First-principles data

Q: What does HSE06 hybrid DFT give for a neutral Ga vacancy in BaGa (space group P63/mmc) (24-atom cell, Ba-rich) (remark: doubtful: it includes the strain energy of another functional's geometry)?
A: The defect formation energy is -0.25 eV.

Q: What does r2SCAN meta-GGA give for a neutral Ba vacancy (site 1 of 2) in Ba3CoTa2O9 (space group P-3m1) (30-atom cell, from the pure elements)?
A: The defect formation energy is 7.51 eV.

Task: estimate the HSE06 hybrid DFT result for a neutral B-on-Se antisite (BSe) (5-fold site) in Hf<sub>3</sub>BSe<sub>3</sub> (space group P2<sub>1</sub>/m) (28-atom cell, from the pure elements) (remark: doubtful: it includes the strain energy of another functional's geometry).
Answer: defect formation energy 4.67 eV

Task: estimate the PET-OMAD-S (machine-learned potential) result for a neutral B interstitial in Pd6B (space group C2/c) (42-atom cell, B-rich).
Answer: defect formation energy -0.77 eV

Task: estimate the BLYP result for neutral interstitial Cu (Cu<sub>i</sub>) in LaAuO<sub>3</sub> (space group P2<sub>1</sub>/m) (30-atom cell, from the pure elements) (remark: doubtful: it includes the strain energy of another functional's geometry).
Answer: defect formation energy 2.10 eV

Task: estimate the PET-OMat-S (machine-learned potential) result for a neutral Ga vacancy (site 1 of 7) in Ga7AlN5P3 (space group Pm) (32-atom cell, from the pure elements).
Answer: defect formation energy 3.63 eV

Q: What does DFT-LDA give for a neutral As interstitial in InAl5PAs5 (space group P3m1) (48-atom cell, from the pure elements) (remark: doubtful: it includes the strain energy of another functional's geometry)?
A: The defect formation energy is 2.43 eV.

Q: What does r2SCAN meta-GGA give for a neutral C interstitial in TaNbC2 (space group P-6m2) (32-atom cell, from the pure elements) (remark: doubtful)?
A: The defect formation energy is 3.06 eV.